DFT results

crystal  space group  method  density of states within about 0.4 eV of the Fermi energy [states/eV per atom]
Ti5Se4  I4/m  r2SCAN+D3(BJ)+SOC  0.745